First-principles data

Ba₂AlSbO₆ (P4/mmm) | DFT (PBEsol) | elastic modulus C33 222.3 GPa | elastic modulus C44 122.8 GPa | Poisson's ratio (Voigt–Reuss–Hill average) 0.215 | longitudinal sound velocity v_l (polycrystalline) 6.599 km s⁻¹ | S-wave velocity of the polycrystalline material 3.977 km s⁻¹ | elastic-constant Debye temperature T_D 560.7 K
HfSnS₄ (P3̄m1), on the lattice of HfSnSe4 | PBE+D3(BJ) | elastic modulus C33 7.73 GPa | elastic modulus C44 5.39 GPa | Poisson's ratio (Voigt–Reuss–Hill average) 0.128